First-principles data

formula, case, theory, remark, quadrupole coupling C_Q of ¹¹⁵In [MHz], field-gradient asymmetry η
amorphous InGaZnO4 of low density (4.75 g/cm³), "In atom (bonded to 6 O; 2.97 Å from the defect) at interstitial H (charge +1; as a hydroxyl; nearest metals Zn at 2.4 Å, Ga at 2.5 Å, Ga at 2.6 Å, In at 2.8 Å and In at 3.0 Å)", r2SCAN meta-GGA, "such values missed their lab check, which had only other elements; a learned potential made the glass; includes a lasting rearrangement of the glass; the sign means little, as η is near 1", 242, 0.96